Computed values

Q: What does r²SCAN give for the (110) surface of cubic Ta3Al2C in P4132?
A: The hydrogen adsorption energy calculated with the r²SCAN functional is -1.301 eV.

Q: What does r²SCAN give for the (100) surface of epsilon-Cu3Sb in Pmmn (slab: large)?
A: The hydrogen adsorption energy calculated with the r²SCAN functional is -0.34 eV.

Task: estimate the r²SCAN result for the (103) surface of tetragonal ZrNi2Si2 in I4/mmm (slab: large).
Answer: hydrogen adsorption energy calculated with the r²SCAN functional -0.19 eV, nitrogen adsorption energy calculated with the r²SCAN functional -1.12 eV and r²SCAN adsorption energy difference ΔE_H* − ΔE_N* 0.93 eV

Task: estimate the r²SCAN result for the (100) surface of monoclinic Mn3Cu in C2/m (slab: large).
Answer: hydrogen adsorption energy calculated with the r²SCAN functional -0.713 eV, adsorption energy of CO calculated with the r²SCAN functional -1.72 eV and r2SCAN adsorption energy of H relative to that of CO 1.01 eV

Q: What does r²SCAN give for the (010) surface of orthorhombic TiCr5 in Cmmm?
A: The hydrogen adsorption energy calculated with the r²SCAN functional is -1.16 eV, the nitrogen adsorption energy calculated with the r²SCAN functional is -2.43 eV and the r²SCAN adsorption energy difference ΔE_H* − ΔE_N* is 1.27 eV.

Task: estimate the r²SCAN result for the (011) surface of orthorhombic LaAu3Sn2 in Immm.
Answer: hydrogen adsorption energy calculated with the r²SCAN functional -0.29 eV, chlorine adsorption energy calculated with the r²SCAN functional -1.34 eV and r²SCAN adsorption energy difference ΔE_H* − ΔE_Cl* 1.05 eV

Q: What does r²SCAN give for the (100) surface of SrPd5Sn3 in Pnma?
A: The hydrogen adsorption energy calculated with the r²SCAN functional is -0.19 eV.

Q: What does r²SCAN give for the (201) surface of V3Pd5 in Pbam?
A: The hydrogen adsorption energy calculated with the r²SCAN functional is -0.70 eV, the sulfur adsorption energy calculated with the r²SCAN functional is -2.459 eV and the r²SCAN adsorption energy difference ΔE_H* − ΔE_S* is 1.76 eV.

Q: What does r²SCAN give for the (10-1) surface of alpha-Na2IrO3?
A: The hydrogen adsorption energy calculated with the r²SCAN functional is -0.935 eV, the adsorption energy of CO calculated with the r²SCAN functional is -2.46 eV and the r2SCAN adsorption energy of H relative to that of CO is 1.52 eV.

Q: What does r²SCAN give for hexagonal Ta5N6 in P63/mcm?
A: The hydrogen adsorption energy calculated with the r²SCAN functional is -1.15 eV.

Task: estimate the r²SCAN result for the (221) surface of orthorhombic Ti5Hg3 in Cmmm (slab: large).
Answer: hydrogen adsorption energy calculated with the r²SCAN functional -1.25 eV

Task: estimate the r²SCAN result for the (112) surface of tetragonal La2Ni4ZnSi3 in P-4m2.
Answer: hydrogen adsorption energy calculated with the r²SCAN functional -0.70 eV, sulfur adsorption energy calculated with the r²SCAN functional -2.376 eV and r²SCAN adsorption energy difference ΔE_H* − ΔE_S* 1.67 eV

Q: What does r²SCAN give for the (11-1) surface of monoclinic Ca2Pd2Sb in C2/c?
A: The hydrogen adsorption energy calculated with the r²SCAN functional is -0.58 eV.

Task: estimate the r²SCAN result for the (111) surface of TiZnGa2 in P4/mmm.
Answer: hydrogen adsorption energy calculated with the r²SCAN functional -0.42 eV, sulfur adsorption energy calculated with the r²SCAN functional -2.00 eV and r²SCAN adsorption energy difference ΔE_H* − ΔE_S* 1.58 eV

Task: estimate the r²SCAN result for the (110) surface of Heusler ScNi2Sn in Fm-3m (slab: large).
Answer: hydrogen adsorption energy calculated with the r²SCAN functional -0.941 eV

Task: estimate the r²SCAN result for the (116) surface of MnNi2 in I41/amd.
Answer: hydrogen adsorption energy calculated with the r²SCAN functional -0.68 eV, chlorine adsorption energy calculated with the r²SCAN functional -1.80 eV and r²SCAN adsorption energy difference ΔE_H* − ΔE_Cl* 1.12 eV